First-principles data

Compound, Space group, System, Method, Result
KH2PO3Se, Cm, -, PET-OMAD-S (machine-learned potential), volume 14.8 Å^3/atom
Eu2H3Cl, P-3m1, -, PBEsol, largest local magnetic moment (spin contribution) 6.638 μ_B
SmNiRuGe2, I-4m2, -, PBEsol, elastic constant C13 81.96 GPa; elastic constant C33 164.0 GPa; elastic constant C44 76.80 GPa; largest local magnetic moment (spin contribution) 5.558 μ_B; polycrystalline Poisson's ratio ν (Hill average) 0.261; polycrystalline longitudinal sound velocity 4.797 km/s
HfZrTiSe6, Cm, -, r2SCAN+rVV10, computed minimum direct band gap 0.389 eV
HfTi3C3Si, R3m, +1% uniaxial deformation along [0001], PET-OMAD-S (machine-learned potential), volume 12.1 Å^3/atom
Ga2Te2ClBr, Cm, -, HSE06+D3, density 4.169 g/cm3; nearest-neighbor distance averaged over all atoms 2.368 Å; a-axis length 15.22 Å; cell parameter along the b axis 4.086 Å; c lattice constant 6.547 Å; conventional unit cell angle β 93.89 degrees
MgCuSTe, P4/mmm, at 3 GPa, PET-OMat-S (machine-learned potential), volume 19.3 Å^3/atom
Sb2S2Se, Immm, -, LDA, volume 26.4 Å^3/atom